We ran DFT (LDA) on MgVPO6 [Cm] (remark: doubtful: the cell and its end members may not have kept one structure) and found that its energy of mixing from MgV2O6 and MgP2O6 in the C2/m structure is 4.310 meV/atom.

We ran PW91 on C49 titanium disilicide [Cmcm] and found that its density of states within about 0.4 eV of the Fermi level is 0.282 states/eV per atom.